B3 zinc monoxide, +2.4% [110] uniaxial strain, lateral dimensions fixed | DFT-LDA | hole effective mass (harmonic mean over directions) 0.334 m_0 | energy difference ΔE with respect to the unstrained lattice 4.720 meV atom⁻¹ | applied uniaxial stress (σ > 0 for tension) 5.421 GPa [experimental value: unstrained ZnO (P63mc): hole mass = 0.59 m_e (overall value)]
LuAg (Pm-3m) | PET-MAD-S 1.6 (machine-learned potential) | volume per atom 21.8 Å3/atom
rock-salt columbium carbide, +1.2% [110] uniaxial strain | PET-OMAD-S (machine-learned potential) | energy difference ΔE with respect to the unstrained lattice 1.392 meV atom⁻¹ | applied uniaxial stress (σ > 0 for tension) 3.479 GPa
Cd$_{4}$TeSe$_{3}$ (P$\bar{4}$3m, No. 215) | DFT (PBEsol) | polycrystalline shear modulus in the Voigt-Reuss-Hill approximation 14.69 GPa | E$_{VRH}$ 40.06 GPa | maximum zone-centre vibrational frequency of the computational cell 177.4 cm-1 | enthalpy of mixing ΔH$_{mix}$ from the F$\bar{4}$3m end members CdTe and CdSe 10.59 meV atom⁻¹ | VRH Poisson's ratio 0.364 | polycrystalline longitudinal sound velocity 3.471 km/s